Cs2NaAl2AsSe3 (#62) was studied in HSE, where its calculated minimum vertical gap between the valence and conduction bands equals 2.76 eV and its bandgap calculated with spin–orbit coupling (SOC) equals 2.76 eV. Within HSE, LiBaAlTe3 (Cmcm) is found to have a calculated minimum vertical gap between the valence and conduction bands of 1.68 eV.